Calculated properties

Formula	Case	Functional	Remark	Nuclear quadrupole coupling constant C_Q of ⁷¹Ga [MHz]
a-InGaZnO4 (cooling rate 270 K/ps)	Ga atom (bonded to 4 O at 1.84 to 1.88 Å), quenched sample no. 1, free of defects	HSE06 on r2SCAN geometries	such values missed their lab check; a learned potential made the glass	23.3